First-principles data

Compound & Space group & Theory & Logarithmic moment ω_log of the Eliashberg spectral function at the r2SCAN level [meV] & λ_L (clean limit, r2SCAN) [nm] & Clean-limit coherence length (r2SCAN) [nm] & Superconducting gap variation over the Fermi surface (r2SCAN) [%] & Electron–phonon coupling constant times mean square phonon energy in r2SCAN [meV²] \\
\hline
Pd2PoTe & P-6m2, No. 187 & r2SCAN & 8.7 & 49 & 239 & 34 & 71 \\
Mg2AgB3 & Cmcm & r2SCAN & 39.5 & 43 & 1182 & 114 & 1314 \\